Relaxed structures from a DFT study of these cases:
- tetrakis(dimethylamido)hafnium adsorbed on a full inhibitor layer of butylphosphonic acid (bound by BuPO3H2 + OH* → PC4H10O3* + H2O; 3.4 per nm²) on amorphous MoO3 with 4.1 OH per nm² (a model of molybdenum's native oxide)
- the reaction [C4H9O3P]H* + Hf(NMe2)4 → [C4H9O3P]Hf(NMe2)3* + HNMe2 (Hf(NMe2)4 = tetrakis(dimethylamido)hafnium) at a full inhibitor layer of butylphosphonic acid (bound by BuPO3H2 + OH* → PC4H10O3* + H2O; 3.4 per nm²) on amorphous MoO3 with 4.1 OH per nm² (a model of molybdenum's native oxide)
- tetrakis(dimethylamido)hafnium adsorbed on a full inhibitor layer of butylphosphonic acid (bound by BuPO3H2 + OH* → PC4H10O3* + H2O; 3.4 per nm²), less one molecule per cell, on amorphous MoO3 with 4.1 OH per nm² (a model of molybdenum's native oxide)
- the reaction [C4H9O3P]H* + Hf(NMe2)4 → [C4H9O3P]Hf(NMe2)3* + HNMe2 (Hf(NMe2)4 = tetrakis(dimethylamido)hafnium) at a full inhibitor layer of butylphosphonic acid (bound by BuPO3H2 + OH* → PC4H10O3* + H2O; 3.4 per nm²), less one molecule per cell, on amorphous MoO3 with 4.1 OH per nm² (a model of molybdenum's native oxide)
- the reaction Hf(NMe2)4 → Hf(NMe2)3* + NMe2* (Hf(NMe2)4 = tetrakis(dimethylamido)hafnium) at a full inhibitor layer of butylphosphonic acid (bound by BuPO3H2 + OH* → PC4H10O3* + H2O; 3.4 per nm²), less one molecule per cell, on amorphous MoO3 with 4.1 OH per nm² (a model of molybdenum's native oxide)
- the reaction O-H* + Hf(NMe2)4 → O-Hf(NMe2)3* + HNMe2 (Hf(NMe2)4 = tetrakis(dimethylamido)hafnium) at a full inhibitor layer of butylphosphonic acid (bound by BuPO3H2 + OH* → PC4H10O3* + H2O; 3.4 per nm²), less one molecule per cell, on amorphous MoO3 with 4.1 OH per nm² (a model of molybdenum's native oxide)

They can include metastable forms and reference structures, such as a clean host or a free molecule. Learned potentials proposed many of the starting structures, and made any amorphous part.

A slab (C28H75HfMo24N4O85P5), relaxed in r2SCAN+rVV10 with the first 43 atoms held:
222
Lattice="13 0 0 -6.5 11.2583 0 0 0 35" pbc="T T F"
O -2.151 4.494 6
O -0.95 9.185 7.228
O 8.567 1.091 7.396
Mo -2.117 4.834 7.626
O -1.539 6.527 7.747
O 6.435 5.624 7.984
O 9.152 5.327 8.115
O -0.499 4.087 8.322
O 10.257 3.019 8.429
O 5.813 8.746 8.506
O 2.169 2.164 8.592
O 3.189 4.625 8.637
Mo -1.074 8.255 8.609
O 0.763 7.199 8.722
Mo 8.963 1.84 8.828
O 2.924 8.847 8.979
O 7.749 3.328 9.081
Mo 7.602 5.463 9.164
O -2.623 8.65 9.317
O 4.824 2.537 9.488
Mo 2.947 3.269 9.6
O 0.022 9.267 9.84
O 9.829 0.616 9.915
O -0.38 1.605 9.936
O 7.693 7.056 9.885
Mo 1.635 8.255 9.87
Mo -0.291 3.282 9.985
O -5.095 9.765 10.029
O 7.378 1.193 10.089
Mo 6.277 8.704 10.109
O -2.503 11.09 10.23
Mo 6.331 2.698 10.397
O 1.331 3.843 10.587
O 6.424 4.612 10.554
O -1.199 6.78 10.633
O 5.244 7.024 10.683
O 5.21 9.742 10.908
Mo -3.538 9.984 10.949
O 9.081 5.018 10.977
O -1.529 3.874 11.064
O 2.178 7.141 11.236
O 3.85 4.557 11.278
O 2.118 9.838 11.312
O 2.981 2.066 11.456
O 9.073 2.431 11.627
Mo 9.023 0.251 11.651
Mo 4.96 5.721 11.849
O -2.657 8.633 12.023
O 6.021 2.497 12.067
Mo 9.704 3.987 12.253
Mo -1.481 7.244 12.257
O -4.128 10.879 12.339
O 7.053 8.24 12.467
O 10.32 0.18 12.695
O 0.204 7.644 12.824
O 7.583 0.578 12.943
O 1.567 5.105 12.937
O -2.149 5.795 12.95
Mo 2.692 1.636 13.123
O 6.176 5.122 13.101
O 3.869 6.515 13.081
Mo 1.937 6.715 13.112
O 0.844 1.891 13.231
O 4.631 0.75 13.343
O 11.227 3.023 13.255
O 8.799 4.196 13.735
Mo 6.207 1.223 13.961
O 3.283 2.969 13.97
Mo 7.024 8.405 14.195
Mo -0.495 2.566 14.408
O 2.542 8.327 14.365
O 6.265 2.92 14.669
O -1.717 8.143 14.747
O 6.01 9.818 14.691
O -4.345 8.591 14.784
O 2.533 0.449 14.877
O 6.423 6.883 14.915
Mo 6.25 4.833 14.993
O 1.219 6.474 15.019
O 0.369 3.826 15.103
O 6.328 0.302 15.398
H -0.25 8.617 15.355
O 12.334 1.117 15.461
O -3.173 5.993 15.518
P 1.739 7.824 15.579
O 10.942 3.413 15.715
O 4.795 4.933 15.803
O 3.531 10.786 15.798
O 0.559 8.778 15.919
Mo -2.792 7.722 16.063
O 7.555 4.802 16.208
Mo 9.554 4.278 16.266
Mo 5.15 10.638 16.315
Mo 2.206 0.53 16.61
O 8.602 2.526 16.597
H 8.857 0.025 16.823
H 3.695 7.526 16.848
O -2.957 9.716 16.799
O 1.823 2.14 16.908
H -0.333 10.722 16.895
O -5.7 10.831 17.008
C 2.632 7.516 17.092
O 5.202 9.118 17.112
H 5.859 2.056 17.284
H 2.373 6.479 17.331
O 8.501 7.531 17.302
O -1.73 7.471 17.351
H 0.177 5.248 17.481
O 8.271 0.276 17.589
H -0.332 2.755 17.839
H 5.708 7.765 17.812
O -0.667 10.392 17.768
O 11.343 0.433 17.95
P 8.128 1.8 17.854
O 9.918 4.608 17.867
O 3.661 0.496 17.992
P -2.192 10.335 17.984
H 2.66 9.445 18.063
C 6.419 2.125 18.221
H 6.336 4.292 18.349
O 6.208 7.046 18.286
C 2.288 8.441 18.259
H 1.201 8.528 18.336
H 4.012 3.512 18.465
C 0.129 5.338 18.571
P 7.676 7.522 18.573
H 6.107 1.276 18.835
H -0.914 5.534 18.827
C -0.292 2.897 18.921
H 1.641 3.831 18.912
H 0.707 6.214 18.869
C 6.102 3.42 18.966
O 8.91 2.2 19.119
H 1.076 1.212 19.189
H -1.309 3.15 19.235
C 0.624 4.066 19.242
H 8.192 5.343 19.209
O 7.662 8.897 19.254
P 11.842 0.359 19.437
C 4.63 3.463 19.368
H 9.648 1.595 19.53
H 6.75 9.519 19.456
C 0.134 1.591 19.593
C 2.849 7.959 19.59
H 3.943 8.016 19.578
H -1.648 8.762 19.634
C -2.337 9.609 19.6
C 8.301 6.302 19.717
H 2.589 6.907 19.737
H -3.358 9.24 19.705
H 4.594 5.58 19.807
H -3.619 6.46 19.809
O 5.746 10.217 19.816
H 4.366 2.522 19.865
H 6.727 3.481 19.864
O 10.662 0.875 20.304
H 0.667 4.202 20.331
C 4.326 4.636 20.285
H 3.266 4.676 20.543
H 3.747 0.211 20.606
H -1.043 11.067 20.567
H 0.285 1.747 20.666
H 9.931 3.767 20.743
C 2.301 8.789 20.742
H 2.6 9.838 20.654
C -2.044 10.641 20.698
H 1.206 8.754 20.754
H -1.675 4.834 20.881
H 6.543 6.462 20.978
C 7.617 6.28 21.088
H 4.894 4.559 21.216
H 7.122 1.186 21.327
H 8.231 2.543 21.532
C -2.386 4.227 21.46
H 7.709 5.266 21.495
H 2.653 8.417 21.707
H 7.995 8.286 21.758
H 5.776 9.178 22.05
H -5.278 10.816 21.986
C 7.763 1.708 22.059
H 10.034 4.924 22.088
H -3.704 7.159 22.099
C 8.204 7.265 22.09
C -2.157 10.039 22.094
H -1.364 9.297 22.237
H -3.104 9.498 22.173
N -1.708 3.239 22.267
Hf 10.782 1.273 22.542
H 0.03 4.41 22.548
N 8.749 0.836 22.637
H 4.244 9.754 22.677
N 5.783 11.181 22.729
C 0.712 0.04 22.838
H 7.093 2.13 22.828
C 5.33 9.812 22.826
H 1.001 10.399 22.813
H 1.018 1.09 22.856
H 5.335 0.425 23.106
H 3.577 0.547 23.082
C -0.724 3.859 23.13
C -2.088 11.107 23.177
C 1.658 11.043 23.419
C 7.659 7.043 23.493
H 6.568 7.101 23.503
H -0.208 3.111 23.737
H -1.189 4.577 23.825
H 5.555 9.375 23.812
H -5.401 10.824 23.755
H 7.941 6.055 23.868
H 2.426 10.41 23.869
H 7.544 0.19 24.24
H 8.037 7.788 24.196
H -2.132 10.668 24.176
H 9.255 3.003 24.432
N 10.72 1.521 24.655
H 12.188 0.165 25.25
C 9.766 2.442 25.218
C 11.455 0.842 25.686
H 8.998 1.923 25.816
H 10.253 3.164 25.892
H 10.79 0.256 26.343
H 11.98 1.554 26.344

A slab (C28H75HfMo24N4O85P5, net moment 2 μB), relaxed in r2SCAN+rVV10 with the first 43 atoms held:
222
Lattice="13 0 0 -6.5 11.2583 0 0 0 35" pbc="T T F"
O -2.151 4.494 6
O -0.95 9.185 7.228
O 8.567 1.091 7.396
Mo -2.117 4.834 7.626
O -1.539 6.527 7.747
O 6.435 5.624 7.984
O 9.152 5.327 8.115
O -0.499 4.087 8.322
O 10.257 3.019 8.429
O 5.813 8.746 8.506
O 2.169 2.164 8.592
O 3.189 4.625 8.637
Mo -1.074 8.255 8.609
O 0.763 7.199 8.722
Mo 8.963 1.84 8.828
O 2.924 8.847 8.979
O 7.749 3.328 9.081
Mo 7.602 5.463 9.164
O -2.623 8.65 9.317
O 4.824 2.537 9.488
Mo 2.947 3.269 9.6
O 0.022 9.267 9.84
O 9.829 0.616 9.915
O -0.38 1.605 9.936
O 7.693 7.056 9.885
Mo 1.635 8.255 9.87
Mo -0.291 3.282 9.985
O -5.095 9.765 10.029
O 7.378 1.193 10.089
Mo 6.277 8.704 10.109
O -2.503 11.09 10.23
Mo 6.331 2.698 10.397
O 1.331 3.843 10.587
O 6.424 4.612 10.554
O -1.199 6.78 10.633
O 5.244 7.024 10.683
O 5.21 9.742 10.908
Mo -3.538 9.984 10.949
O 9.081 5.018 10.977
O -1.529 3.874 11.064
O 2.178 7.141 11.236
O 3.85 4.557 11.278
O 2.118 9.838 11.312
O 2.972 2.065 11.459
Mo 9.026 0.247 11.645
O 9.076 2.436 11.641
Mo 4.927 5.743 11.866
O -2.678 8.634 12.033
O 6.017 2.484 12.068
Mo 9.709 3.995 12.255
Mo -1.497 7.242 12.25
O -4.134 10.88 12.342
O 7.041 8.236 12.501
O 10.315 0.178 12.701
O 7.572 0.566 12.94
O 1.467 5.104 12.942
O 0.143 7.666 12.873
O -2.157 5.791 12.96
Mo 2.691 1.621 13.118
O 6.188 5.129 13.107
O 3.848 6.505 13.085
Mo 1.883 6.702 13.126
O 4.621 0.72 13.336
O 0.841 1.877 13.253
O 11.237 3.027 13.262
O 8.817 4.196 13.752
Mo 6.198 1.199 13.949
O 3.294 2.94 13.979
Mo 6.998 8.405 14.223
Mo -0.493 2.568 14.414
O 2.501 8.349 14.385
O 6.257 2.896 14.669
O 5.967 9.825 14.711
O -1.731 8.236 14.839
O -4.374 8.611 14.828
O 2.52 0.437 14.896
O 6.403 6.891 14.939
Mo 6.233 4.804 14.964
O 0.358 3.825 15.125
O 1.237 6.456 15.104
O 6.321 0.285 15.395
H -0.219 8.642 15.448
O 12.299 1.129 15.487
O -3.177 6.037 15.53
P 1.756 7.812 15.613
O 10.93 3.451 15.717
O 4.774 4.922 15.768
O 3.508 10.787 15.857
O 0.581 8.759 16.024
Mo -2.83 7.766 16.096
Mo 9.535 4.316 16.243
O 7.543 4.798 16.186
Mo 5.145 10.649 16.313
Mo 2.194 0.545 16.622
O 8.622 2.519 16.585
H 3.75 7.552 16.845
H 8.82 0.015 16.859
O 1.837 2.165 16.904
O -3.027 9.759 16.863
H -0.374 10.737 16.869
O -5.726 10.874 17.042
C 2.694 7.537 17.112
H 5.835 2.131 17.201
O 5.217 9.159 17.171
O 8.423 7.548 17.322
H 0.201 5.307 17.401
H 2.452 6.5 17.366
O -1.822 7.522 17.434
O 8.241 0.294 17.624
P 8.087 1.825 17.823
H -0.315 2.805 17.796
O -0.697 10.42 17.756
O 9.865 4.63 17.861
H 5.669 7.828 17.887
O 3.65 0.547 18.025
O 11.32 0.465 17.981
P -2.214 10.384 18.011
H 2.77 9.46 18.095
C 6.376 2.18 18.151
H 6.303 4.347 18.296
C 2.368 8.464 18.281
H 3.975 3.622 18.416
O 6.156 7.111 18.39
H 1.283 8.584 18.352
C 0.121 5.406 18.487
P 7.643 7.551 18.609
H 6.034 1.33 18.746
H -0.93 5.588 18.714
H 0.678 6.295 18.789
C -0.29 2.968 18.875
C 6.064 3.472 18.905
H 1.638 3.91 18.862
O 8.808 2.233 19.141
H 1.081 1.298 19.177
H -1.313 3.223 19.167
C 0.618 4.148 19.182
C 4.594 3.517 19.314
H 8.183 5.379 19.252
O 7.683 8.931 19.304
P 11.862 0.422 19.432
H 9.581 1.673 19.473
H 6.815 9.542 19.487
C 0.136 1.677 19.572
C 2.903 7.96 19.613
H 3.997 7.972 19.61
C -2.325 9.68 19.644
H -1.602 8.862 19.69
H 4.313 2.557 19.762
H 6.691 3.526 19.802
C 8.283 6.341 19.756
H -3.639 6.514 19.84
H 2.599 6.919 19.758
H -3.329 9.271 19.756
H 4.595 5.609 19.862
O 5.789 10.317 19.897
O 10.682 0.955 20.324
H 0.656 4.3 20.271
C 4.312 4.647 20.291
H 3.701 0.298 20.589
H 0.289 1.852 20.645
H 9.993 3.971 20.609
H 3.253 4.692 20.554
H -1.082 11.189 20.597
H 2.709 9.847 20.66
C -2.078 10.744 20.721
H -1.569 4.965 20.808
H 1.289 8.801 20.785
C 2.385 8.807 20.766
H 6.521 6.457 21.011
C 7.601 6.322 21.127
H 4.883 4.51 21.215
H 7.01 1.613 21.394
C -2.332 4.397 21.355
H 7.731 5.323 21.561
H 8.249 2.834 21.676
H 2.738 8.433 21.731
H 7.921 8.357 21.738
H -2.901 5.116 21.966
C 7.734 1.985 22.133
C 8.141 7.353 22.11
C -2.214 10.184 22.132
N -1.739 3.368 22.182
H -3.766 7.273 22.15
H 5.799 9.444 22.163
H -3.157 9.634 22.206
H -5.319 11.025 22.245
H -1.419 9.453 22.318
Hf 10.74 1.432 22.402
N 8.663 0.949 22.511
H 0.788 10.626 22.465
H 0.074 4.377 22.595
H 4.213 9.974 22.673
N 12.224 0.167 22.895
C 5.282 10.045 22.92
H 3.475 0.711 23.047
H 0.956 1.338 23.033
H 7.16 2.351 22.999
C 0.65 0.289 23.056
H 5.229 0.621 23.109
C -0.774 3.912 23.116
C 1.512 11.095 23.144
C 4.316 0.027 23.183
H 2.231 10.333 23.445
H 6.471 7.22 23.485
C 7.563 7.171 23.506
H -0.376 3.13 23.771
H -1.226 4.679 23.766
H 7.839 6.196 23.919
H 5.426 9.582 23.909
H 7.454 0.159 24.038
H -5.504 11.116 24.008
H 9.369 3.721 24.053
H 7.918 7.94 24.196
H -2.241 10.881 24.195
N 10.137 1.827 24.488
C 9.354 2.978 24.852
H 8.306 2.709 25.062
H 4.243 11.232 25.238
C 10.134 0.831 25.525
H 9.115 0.483 25.759
H 9.747 3.44 25.768
H 10.542 1.248 26.458

A slab (C20H51Mo24O85P5), relaxed in r2SCAN+rVV10 with the first 43 atoms held:
185
Lattice="13 0 0 -6.5 11.2583 0 0 0 32.5" pbc="T T F"
O -2.151 4.494 6
O -0.95 9.185 7.229
O 8.567 1.091 7.396
Mo -2.117 4.834 7.626
O -1.539 6.527 7.747
O 6.435 5.624 7.984
O 9.152 5.327 8.115
O -0.499 4.087 8.322
O 10.257 3.019 8.43
O 5.813 8.746 8.506
O 2.169 2.164 8.592
O 3.189 4.625 8.637
Mo -1.074 8.255 8.609
O 0.763 7.199 8.722
Mo 8.963 1.84 8.828
O 2.924 8.847 8.979
O 7.749 3.328 9.081
Mo 7.602 5.463 9.164
O -2.623 8.65 9.317
O 4.824 2.537 9.488
Mo 2.947 3.269 9.6
O 0.022 9.267 9.84
O 9.829 0.616 9.915
O -0.38 1.605 9.937
O 7.693 7.056 9.885
Mo 1.635 8.255 9.87
Mo -0.291 3.282 9.985
O -5.095 9.765 10.029
O 7.378 1.193 10.089
Mo 6.277 8.704 10.109
O -2.503 11.09 10.23
Mo 6.331 2.698 10.397
O 1.331 3.843 10.587
O 6.424 4.612 10.554
O -1.199 6.78 10.633
O 5.244 7.024 10.683
O 5.21 9.742 10.908
Mo -3.538 9.984 10.949
O 9.081 5.018 10.977
O -1.529 3.874 11.064
O 2.178 7.141 11.236
O 3.85 4.557 11.278
O 2.118 9.838 11.312
O 2.934 2.072 11.442
Mo 9.036 0.248 11.646
O 9.064 2.427 11.669
Mo 4.961 5.715 11.864
O -2.643 8.63 12.012
O 6.025 2.506 12.064
Mo 9.652 4.012 12.281
Mo -1.486 7.233 12.265
O -4.143 10.887 12.329
O 7.152 8.239 12.443
O 10.319 0.182 12.708
O 0.229 7.623 12.786
O 7.559 0.517 12.898
O -2.181 5.783 12.935
O 1.576 5.112 12.987
Mo 2.701 1.676 13.125
O 6.101 5.067 13.091
O 3.872 6.529 13.103
Mo 1.952 6.73 13.109
O 4.597 0.771 13.21
O 0.843 1.969 13.298
O 11.146 3.058 13.356
O 8.577 4.325 13.609
Mo 6.178 1.173 13.88
O 3.335 3.02 13.917
Mo 7.204 8.336 14.177
O 2.536 8.363 14.297
Mo -0.561 2.492 14.455
O 6.425 2.83 14.63
O -1.671 7.993 14.623
O -4.182 8.658 14.718
O 6.057 9.613 14.756
O 2.639 0.535 14.892
O 6.844 6.715 14.86
Mo 6.621 4.723 14.989
O 1.24 6.528 15.008
H -0.27 8.643 15.209
O 6.183 0.186 15.264
O 0.135 3.754 15.314
O 12.308 0.98 15.412
P 1.722 7.916 15.531
O -3.026 5.862 15.658
O 10.615 3.056 15.839
O 5.182 4.876 15.821
O 0.521 8.862 15.78
O 3.64 10.599 16.001
Mo -2.645 7.636 16.054
O 7.841 4.582 16.269
Mo 5.293 10.48 16.395
Mo 2.297 0.507 16.629
H 9.003 0.594 16.592
O 8.282 1.243 16.744
O -2.693 9.675 16.749
H -0.241 10.876 16.734
Mo 9.872 4.287 16.767
H 3.65 7.995 16.86
O -5.548 10.696 16.907
O 1.755 2.051 17.01
C 2.611 7.724 17.055
H 6.065 2.46 17.183
H 2.6 6.645 17.248
O -4.322 7.554 17.237
O 5.397 8.995 17.245
O -1.495 7.409 17.264
O -0.465 10.599 17.667
O -1.996 4.857 17.871
P -1.969 10.355 17.923
O 11.642 0.356 18.014
O 3.746 0.454 17.985
H 1.965 9.555 18.024
H 5.991 7.643 18.106
P 8.129 1.906 18.17
C 6.4 2.374 18.221
O 8.979 3.219 18.153
H 0.658 5.285 18.217
H -0.209 2.875 18.347
C 2.06 8.492 18.259
H 1.048 8.135 18.48
H 5.885 1.515 18.648
H 6.504 4.51 18.56
O 6.604 7.023 18.566
P 8.049 7.655 18.641
H 4.962 3.772 18.915
C 6.044 3.628 19.012
O -4.99 9.059 19.182
O 8.538 1.011 19.294
H 1.99 3.484 19.339
C 0.772 5.259 19.303
H 3.919 8.812 19.292
C -0.061 2.872 19.43
H -2.998 6.595 19.445
H -1.478 8.632 19.427
P 11.982 0.27 19.526
H 1.193 1.093 19.457
H 8.615 5.529 19.516
C 2.96 8.323 19.479
C -1.969 9.605 19.53
H 1.578 5.937 19.588
H 3.191 7.262 19.628
H 6.831 9.691 19.591
H -0.16 5.643 19.728
C 8.946 6.551 19.732
C 1.056 3.845 19.786
H -3.01 9.444 19.814
H 9.821 0.81 19.86
C 0.258 1.454 19.9
H -1.003 3.205 19.88
O 5.931 10.123 19.952
H -0.2 10.646 20.235
O 10.737 0.639 20.343
C 6.406 3.55 20.491
H 4.79 0.213 20.596
H 7.495 3.575 20.605
H 2.083 9.956 20.593
C -1.234 10.485 20.551
C 2.326 8.901 20.735
H 5.98 5.647 20.826
H 6.09 2.581 20.896
H 1.207 3.842 20.872
H 0.39 1.416 20.987
H 1.402 8.37 20.983
C 8.783 6.87 21.218
H 4.675 4.568 21.298
C 5.762 4.68 21.284
H -3.848 7.882 21.411
H 7.723 6.877 21.489
H 3 8.827 21.591
H -2.412 5.862 21.8
H 9.151 4.867 21.908
H -0.837 8.845 21.882
C -1.255 9.856 21.94
C 9.533 5.877 22.097
H 6.11 4.701 22.319
H -2.293 9.742 22.272
H 0.573 10.786 22.635
C -0.469 10.685 22.946
H 5.612 0.432 23.036
C 9.413 6.211 23.577
H -3.178 7.202 23.787
H 8.367 6.212 23.893
H -0.483 10.228 23.937
H -3.051 5.49 24.196

A slab (C28H75HfMo24N4O85P5), relaxed in r2SCAN+rVV10 with the first 43 atoms held:
222
Lattice="13 0 0 -6.5 11.2583 0 0 0 35" pbc="T T F"
O -2.151 4.494 6
O -0.95 9.185 7.228
O 8.567 1.091 7.396
Mo -2.117 4.834 7.626
O -1.539 6.527 7.747
O 6.435 5.624 7.984
O 9.152 5.327 8.115
O -0.499 4.087 8.322
O 10.257 3.019 8.429
O 5.813 8.746 8.506
O 2.169 2.164 8.592
O 3.189 4.625 8.637
Mo -1.074 8.255 8.609
O 0.763 7.199 8.722
Mo 8.963 1.84 8.828
O 2.924 8.847 8.979
O 7.749 3.328 9.081
Mo 7.602 5.463 9.164
O -2.623 8.65 9.317
O 4.824 2.537 9.488
Mo 2.947 3.269 9.6
O 0.022 9.267 9.84
O 9.829 0.616 9.915
O -0.38 1.605 9.936
O 7.693 7.056 9.885
Mo 1.635 8.255 9.87
Mo -0.291 3.282 9.985
O -5.095 9.765 10.029
O 7.378 1.193 10.089
Mo 6.277 8.704 10.109
O -2.503 11.09 10.23
Mo 6.331 2.698 10.397
O 1.331 3.843 10.587
O 6.424 4.612 10.554
O -1.199 6.78 10.633
O 5.244 7.024 10.683
O 5.21 9.742 10.908
Mo -3.538 9.984 10.949
O 9.081 5.018 10.977
O -1.529 3.874 11.064
O 2.178 7.141 11.236
O 3.85 4.557 11.278
O 2.118 9.838 11.312
O 2.975 2.073 11.473
Mo 9.042 0.248 11.652
O 9.068 2.426 11.699
Mo 4.941 5.73 11.868
O -2.665 8.629 12.013
O 6.025 2.48 12.065
Mo 9.64 4.03 12.294
Mo -1.488 7.244 12.255
O -4.125 10.894 12.336
O 7.196 8.257 12.492
O 10.342 0.166 12.692
O 0.211 7.652 12.773
O -2.166 5.794 12.945
O 7.588 0.52 12.957
O 1.508 5.104 13.012
Mo 2.77 1.644 13.145
O 6.137 5.117 13.085
O 3.846 6.502 13.1
Mo 1.91 6.721 13.104
O 4.649 0.738 13.31
O 0.897 1.982 13.328
O 11.099 3.08 13.453
O 8.571 4.37 13.6
Mo 6.235 1.197 13.956
O 3.399 2.976 13.96
O 2.534 8.371 14.236
Mo 7.126 8.395 14.22
Mo -0.522 2.529 14.416
O 6.441 2.878 14.64
O -1.619 8.167 14.591
O 6.117 9.817 14.673
O 2.62 0.43 14.876
O 6.514 6.861 14.892
O -4.272 8.516 14.934
Mo 6.476 4.793 14.982
O 1.201 6.585 15.028
H -0.115 8.845 15.289
O 6.295 0.301 15.412
O 12.114 1.115 15.435
O 0.002 3.795 15.383
P 1.79 7.94 15.515
O -2.915 5.971 15.612
O 5.022 4.843 15.802
O 3.575 10.499 15.818
O 0.669 8.953 15.88
Mo -2.567 7.733 15.986
O 10.243 3.242 16.236
O 7.718 4.803 16.221
Mo 5.175 10.57 16.323
Mo 2.3 0.568 16.61
H 3.807 7.979 16.672
O 2.002 2.209 16.829
O -2.892 9.679 16.802
C 2.804 7.647 16.936
H -0.338 10.852 16.894
Mo 9.721 4.659 16.991
H 2.851 6.555 16.998
O -5.684 11 16.962
O 5.429 9.046 17.079
O -1.405 7.608 17.207
H 6.335 2.348 17.395
H 1.101 4.828 17.546
O 8.896 7.036 17.586
H 5.914 7.654 17.673
O -0.618 10.484 17.778
H -0.057 2.606 17.916
O 11.305 0.306 18.008
O 8.701 1.33 17.965
P -2.137 10.292 18.004
O 3.654 0.422 18.084
H 9.648 1.08 18.05
O -2.054 5.085 18.075
O 6.4 6.933 18.163
H 2.347 9.324 18.231
C 2.382 8.231 18.286
C 6.373 2.385 18.49
O 8.633 3.846 18.465
H 1.367 7.898 18.529
H 4.529 3.458 18.554
C 1.07 5 18.625
P 7.824 7.417 18.591
H 5.928 4.492 18.719
H 6.005 1.422 18.849
H 0.161 5.564 18.837
O 7.83 8.943 18.805
P 8.113 2.455 18.888
H 1.928 5.611 18.906
C -0.025 2.729 19.001
C 5.513 3.528 19.03
H 2.053 3.173 19.185
H 3.622 6.723 19.183
H 4.308 8.328 19.238
H 6.955 9.431 19.202
H 1.102 0.909 19.287
H -0.994 3.172 19.259
H -2.746 8.466 19.343
C 1.102 3.682 19.378
C 3.374 7.775 19.358
P 11.858 0.175 19.491
C -2.238 9.407 19.55
C 0.186 1.371 19.666
H -1.209 9.153 19.806
O 5.877 10.05 19.78
H 1.188 11.014 19.855
H 7.861 5.542 20.02
C 8.088 6.603 20.158
O 8.422 2.237 20.35
O 10.709 0.617 20.389
H -3.845 6.666 20.398
H -3.976 10.324 20.439
C 5.353 3.478 20.545
H 1.072 3.864 20.461
H 0.344 1.477 20.747
H 9.851 4.369 20.713
H 3.463 4.542 20.654
H 0.588 9.59 20.701
C -2.922 10.17 20.686
H 4.937 2.502 20.826
H 4.879 5.569 20.82
C 2.875 7.949 20.782
C 0.735 10.676 20.787
H -2.477 11.165 20.798
H 1.925 7.425 20.934
H -0.269 11.133 20.863
H -1.52 2.736 20.98
H 6.338 3.527 21.019
H 6.18 7.231 20.951
H 2.731 9.003 21.028
C 4.467 4.592 21.08
H -1.613 5.117 21.2
C 7.227 7.209 21.269
H 7.505 8.255 21.431
C -2.422 4.448 21.518
H 3.594 7.546 21.5
N 11.083 3.105 21.84
H -3.217 8.404 21.875
N 1.551 10.996 21.927
Hf 9.449 1.27 22.011
C -2.805 9.412 22.002
H 4.716 10.022 22.003
H 4.375 4.545 22.168
H -1.746 9.28 22.25
H 10.087 4.869 22.396
H 7.138 5.371 22.376
H -0.01 3.818 22.468
C 7.355 6.428 22.57
H 6.562 1.655 22.722
C -0.813 3.159 22.812
H 8.397 6.466 22.909
H -4.586 10.248 22.908
H -0.425 2.154 22.974
H 1.165 9.193 22.951
C -3.524 10.124 23.139
C 1.112 10.283 23.102
C 4.84 10.289 23.05
H 5.394 6.919 23.345
H 5.922 10.349 23.256
H -3.103 11.119 23.304
N 10.672 0.273 23.376
N 8.4 2.423 23.409
H 6.463 3.277 23.431
H 0.064 10.52 23.352
C 6.958 2.296 23.51
C 6.439 6.958 23.663
H 4.451 9.461 23.664
H -1.178 3.539 23.766
H 6.672 7.999 23.898
H 1.73 10.541 23.963
H -3.447 9.568 24.075
H 8.382 4.368 24.236
H 9.933 3.523 24.34
C 8.853 3.383 24.383
H 6.659 1.867 24.481
H 6.533 6.376 24.582
C 10.869 0.574 24.774
H 11.939 0.679 25.02
H 10.36 1.492 25.062
H 8.603 3.07 25.411
H 3.984 11.023 25.415
